{"formula": "Sr2Pd3Sb4", "sg": "No. 139", "xc": "r2SCAN", "density [g cm⁻³]": 7.23, "energy above the convex hull of competing phases [meV/atom]": 1, "E_coh [eV per atom]": 3.72, "density of states at the Fermi level [per eV per atom]": 0.38}
{"formula": "EuGd3S4", "sg": "No. 166", "xc": "r2SCAN", "density [g cm⁻³]": 6.93, "energy above the convex hull of competing phases [meV/atom]": 1, "E_coh [eV per atom]": 5.57, "density of states at the Fermi level [per eV per atom]": 0.42}
{"formula": "MgAl2GeN4", "sg": "Pmn21", "xc": "r2SCAN", "density [g cm⁻³]": 3.89, "energy above the convex hull of competing phases [meV/atom]": 5, "E_coh [eV per atom]": 5.17}
{"formula": "Y3CBi", "sg": "No. 221", "xc": "r2SCAN", "density [g cm⁻³]": 6.82, "energy above the convex hull of competing phases [meV/atom]": 22, "E_coh [eV per atom]": 5.14, "density of states at the Fermi level [per eV per atom]": 0.58}
{"formula": "Zr2CuGe4", "sg": "No. 63", "xc": "r2SCAN+rVV10", "density [g cm⁻³]": 7.46, "energy above the convex hull of competing phases [meV/atom]": -6, "E_coh [eV per atom]": 5.21, "density of states at the Fermi level [per eV per atom]": 0.27}
{"formula": "Th2Zn17-type Sm2Fe15Al2", "xc": "r2SCAN", "density [g cm⁻³]": 7.33, "energy above the convex hull of competing phases [meV/atom]": 82, "density of states at the Fermi level [per eV per atom]": 0.68}
{"formula": "Ba2Ga", "sg": "No. 12", "xc": "optB86b-vdW", "density [g cm⁻³]": 4.35, "energy above the convex hull of competing phases [meV/atom]": 57, "density of states at the Fermi level [per eV per atom]": 1.35}
{"formula": "SrZnO2", "sg": "No. 62", "xc": "r2SCAN", "density [g cm⁻³]": 5.59, "energy above the convex hull of competing phases [meV/atom]": -13, "E_coh [eV per atom]": 4.56}
{"formula": "Sc3Bi2Te", "sg": "C2/m", "xc": "r2SCAN+rVV10", "density [g cm⁻³]": 7.16, "energy above the convex hull of competing phases [meV/atom]": 18, "E_coh [eV per atom]": 4.37, "density of states at the Fermi level [per eV per atom]": 0.39}
{"formula": "AgAlSiTe4", "sg": "No. 82", "xc": "r2SCAN+rVV10", "density [g cm⁻³]": 5.26, "energy above the convex hull of competing phases [meV/atom]": -7, "E_coh [eV per atom]": 3.38}
{"formula": "GePN3", "sg": "P21", "xc": "r2SCAN", "density [g cm⁻³]": 4.05, "energy above the convex hull of competing phases [meV/atom]": 24, "E_coh [eV per atom]": 4.60}
{"formula": "Sr4GeAs4", "sg": "No. 218", "xc": "r2SCAN+rVV10", "density [g cm⁻³]": 4.59, "energy above the convex hull of competing phases [meV/atom]": -30, "E_coh [eV per atom]": 3.87}
{"formula": "AcHgTl", "sg": "P63/mmc", "xc": "r2SCAN+rVV10", "density [g cm⁻³]": 11.57, "energy above the convex hull of competing phases [meV/atom]": 8, "E_coh [eV per atom]": 2.84, "density of states at the Fermi level [per eV per atom]": 0.59}
{"formula": "Al3BC3", "sg": "No. 194", "xc": "r2SCAN+rVV10", "density [g cm⁻³]": 2.68, "energy above the convex hull of competing phases [meV/atom]": 6, "E_coh [eV per atom]": 6.02, "measured": "Al3BC3 (phase not stated): density = 2.58 g/cm³ (ceramic)"}
{"formula": "NiAs-type RhTe", "xc": "r2SCAN+rVV10", "density [g cm⁻³]": 9.70, "energy above the convex hull of competing phases [meV/atom]": 51, "E_coh [eV per atom]": 4.52, "density of states at the Fermi level [per eV per atom]": 0.57}
{"formula": "Ba3InN", "sg": "No. 127", "xc": "r2SCAN", "density [g cm⁻³]": 5.12, "energy above the convex hull of competing phases [meV/atom]": 84, "E_coh [eV per atom]": 3.18, "density of states at the Fermi level [per eV per atom]": 0.49}